the gas-phase dissociative ionization e⁻ + C6F6 → C6F5 + F⁺ + 2 e⁻ (parent molecule: hexafluorobenzene) was studied in PBE0-D3(BJ)//ωB97X-D3(BJ), where its thermochemical threshold energy at 0 K equals 22.59 eV.

the gas-phase dissociative ionization e⁻ + BH(OiPr) → BH⁺ + OiPr + 2 e⁻ was studied in B2GP-PLYP-D3(BJ)//ωB97X-D3(BJ) (remark: not checked against measurements), where its thermochemical threshold energy at 0 K equals 14.81 eV.

Within ωB97M-V//ωB97X-D3(BJ), the gas-phase dissociative electron attachment e⁻ + GeMeF3 → GeF3 + CH3⁻ (remark: not checked against measurements) is found to have a thermochemical threshold energy at 0 K of 3.60 eV.

the gas-phase dissociative ionization e⁻ + Zn(SiMe3) → Zn + SiMe3⁺ + 2 e⁻ was studied in PBE0-D3(BJ)//ωB97X-D3(BJ) (remark: not checked against measurements), where its thermochemical threshold energy at 0 K equals 6.88 eV.

the gas-phase dissociative electron attachment e⁻ + Al(NMe2)3 → Al(NMe2)2 + NMe2⁻ was studied in B2GP-PLYP-D3(BJ)//ωB97X-D3(BJ) (remark: not checked against measurements), where its thermochemical threshold energy at 0 K equals 3.51 eV.

Within B2GP-PLYP-D3(BJ)//ωB97X-D3(BJ), the gas-phase DEA reaction Mo(O)H + e⁻ → MoO⁻ + H (remark: not checked against measurements; a ground state's spin is unsure) is found to have a thermochemical threshold energy at 0 K of 1.88 eV.

Within PBE0-D3(BJ)//ωB97X-D3(BJ), the gas-phase ion-pair formation e⁻ + BFI → BF⁺ + I⁻ + e⁻ (remark: not checked against measurements) is found to have a thermochemical threshold energy at 0 K of 9.49 eV.

Within B2GP-PLYP-D3(BJ)//ωB97X-D3(BJ), the reaction Hf(OH)<sub>3</sub>(g) + e⁻ → Hf(OH)<sub>2</sub>(g) + OH⁻(g) (remark: not checked against measurements) is found to have a thermochemical threshold energy at 0 K of 3.72 eV.

Within B2GP-PLYP-D3(BJ)//ωB97X-D3(BJ), the gas-phase dissociative electron attachment e⁻ + TiF3Cl → TiF3 + Cl⁻ (remark: not checked against measurements) is found to have a thermochemical threshold energy at 0 K of 0.55 eV.

the gas-phase dissociative ionization e⁻ + ZnH(NMe2) → Zn(NMe2) + H⁺ + 2 e⁻ was studied in B2GP-PLYP-D3(BJ)//ωB97X-D3(BJ) (remark: not checked against measurements), where its thermochemical threshold energy at 0 K equals 16.97 eV.

Within r2SCAN-D4//ωB97X-D3(BJ), the gas-phase dissociative electron attachment e⁻ + SiBr(OMe)2 → SiBr(OMe)⁻ + OCH3 (remark: not checked against measurements) is found to have a thermochemical threshold energy at 0 K of 2.20 eV.

Within ωB97M-V//ωB97X-D3(BJ), the gas-phase dissociative ionization e⁻ + Al(PH3) → Al + PH3⁺ + 2 e⁻ (remark: not checked against measurements) is found to have a thermochemical threshold energy at 0 K of 10.08 eV.